Q: What does DFT-PBEsol give for an Ag3AsS4(100) slab (Pmn2_1) (11.6 Å slab)?
A: The surface energy γ is 0.32 J m⁻².